Formula, Case, Theory, Remark, Net Mo growth per cycle (200 °C) [atoms/nm²], Net Mo growth per cycle (300 °C) [atoms/nm²], Net Mo growth per cycle (400 °C) [atoms/nm²]
"ABC-type thermal ALD of Mo on Mo(110) (A = MoCl4, B = HI, C = H2)", "doses: 10 Pa for 2 s then 100 Pa for 10 s then 100 Pa for 10 s, with 5 s purges", a mean-field microkinetic model on optB88-vdW//rev-vdW-DF2 (worse than guessing on published processes), this model missed its lab check; self-limited growth, 0.67, 0.67, 1.1